Calculated properties

* Sr2GaTaO6 (No. 12): HSE06 hybrid DFT calculated band gap 5.74 eV
* Ti3Zn2Ga (P-3m1): BEEF-vdW density of states within about 0.2 eV of the Fermi level 0.937 states/eV per atom
* TiAuZnAl (Pmmm): DFT (PBEsol) transverse speed of sound in a polycrystal 2.644 km/s, elastic Debye temperature 353.6 K
* Pb4SnSe5 (No. 12): r2SCAN meta-GGA energy of formation -0.63 eV per atom
* CsKLuInCl6 (R3): DFT-LDA mean electron mass 0.90 electron masses
* ZrPt (No. 51): DFT (PBEsol) density of states within about 0.2 eV of the Fermi level 0.766 states/eV per atom, mean Fermi velocity 4.375 10⁵ m/s
* Al2AsSb (No. 156): DFT (PBEsol) (remark: without LO-TO splitting) top optical phonon 354 cm⁻¹
* orthorhombic LaTaO4, +2% uniaxial strain along [010]: HSE06+BSE (remark: doubtful) binding energy of the lowest direct exciton 0.434 eV, refractive index at 589 nm with excitons 2.238